Computed values

mBJ predicts that Sr6PbSnO2 (P4/mmm) has a calculated electronic band gap of 0.00 eV.
DFT-PBEsol gives Al2CS (11-20) (R-3m) (9.6 Å film) an IP of 4.77 eV.
HSEsol predicts that a 2D sheet of BiTeCl (P63mc) (2 layers) (remark: doubtful) has an E_vac − E_CBM of 5.80 eV.
LDA (VWN) predicts that the (111) surface of NiSi2 (Fm-3m) (6.2 Å film) (remark: doubtful: it includes the strain energy of another functional's geometry) has a surface formation energy of 1.32 J/m^2.